{"compound": "ordered Cd0.2Hg0.2Zn0.6S", "space_group": "Pm", "method": "DFT-PBEsol", "mean electron mass [m_e]": 0.12}
{"compound": "BaLaAgS3", "space_group": "P2_1/m", "method": "vdW-DF2", "mean electron mass [m_e]": 0.82}
{"compound": "WSTe", "space_group": "Pm", "system": "two-dimensional structure, 1-layer slab", "method": "rVV10", "mean electron mass [m_e]": 0.40}
{"compound": "Mg5BeNiO8", "space_group": "Immm", "method": "HSE12", "mean electron mass [m_e]": 0.88}
{"compound": "CsCdBrCl2", "space_group": "P4/mmm", "method": "LAK", "mean electron mass [m_e]": 0.26}
{"compound": "ordered HfS0.5Se1.5", "space_group": "P2/m", "system": "two-dimensional structure, 2 monolayers", "method": "r2SCAN+D3(BJ)", "mean electron mass [m_e]": 0.38}
{"compound": "Ba2PN3", "space_group": "P-1", "method": "HISS+SOC", "mean electron mass [m_e]": 0.68}
{"compound": "ordered CuI2Br0.5Cl0.5", "space_group": "Pm", "method": "DFT-r2SCAN", "remark": "doubtful", "mean electron mass [m_e]": 1.75}
{"compound": "Cs2PdSe2", "space_group": "Pbam", "method": "DFT-r2SCAN", "mean electron mass [m_e]": 0.78}
{"compound": "HgAl2SnO6", "space_group": "R-3", "method": "DFT-HSE06", "mean electron mass [m_e]": 0.34}
{"compound": "BaSbSe2F", "space_group": "P2_1/c", "method": "r2SCAN+rVV10", "remark": "doubtful: differences from other cells or methods may come from unequal k-meshes, smearings or other settings", "mean electron mass [m_e]": 0.41}
{"compound": "Ni2Ge3O8", "space_group": "C2/m", "method": "DFT-r2SCAN", "mean electron mass [m_e]": 1.14}
{"compound": "Cs2CuMnI2Cl4", "space_group": "Fmmm", "method": "r2SCAN+rVV10", "mean electron mass [m_e]": 0.37}
{"compound": "Hf2ZrTiPt4S16", "space_group": "C2/m", "method": "r2SCAN+D3(BJ)", "mean electron mass [m_e]": 0.56}
{"compound": "ordered Ga0.6Al0.4P0.8Sb0.2", "space_group": "Cm", "method": "DFT-r2SCAN", "mean electron mass [m_e]": 0.37}
{"compound": "ordered In0.2Ga0.8As0.4Sb0.6", "space_group": "I-4m2", "method": "HISS", "mean electron mass [m_e]": 0.05}
{"compound": "NaCuCd4In2S8", "space_group": "Amm2", "method": "DFT (LDA)", "mean electron mass [m_e]": 0.10}
{"compound": "CdZn2STeSe", "space_group": "I212121", "method": "DFT-r2SCAN", "mean electron mass [m_e]": 0.10}
{"compound": "ordered Cd0.2Zn0.8S0.6Se0.4", "space_group": "I-4m2", "method": "vdW-DF2", "mean electron mass [m_e]": 0.12}
{"compound": "ordered AlP0.8Sb0.2", "space_group": "I-4", "method": "DFT-PBEsol", "remark": "doubtful", "mean electron mass [m_e]": 0.32}
{"compound": "ordered In0.5Al0.5P0.25As0.75", "space_group": "Cmm2", "method": "DFT (LDA)", "mean electron mass [m_e]": 0.08}
{"compound": "GaSF", "space_group": "Pnnm", "system": "two-dimensional structure, 1-layer slab", "method": "r2SCAN+D3(BJ)", "mean electron mass [m_e]": 0.36}
{"compound": "CdSn3At8", "space_group": "Pm", "method": "r2SCAN+rVV10", "mean electron mass [m_e]": 0.23}
{"compound": "CaPS3", "space_group": "R-3", "system": "two-dimensional structure, 3 monolayers", "method": "r2SCAN+D4", "mean electron mass [m_e]": 0.63}